{"formula": "Mg₂SnO₄", "sg": "Cmc2₁", "xc": "GW (G0W0 from HSE06)", "theoretical lowest direct band-gap energy E_dir [eV]": 5.453}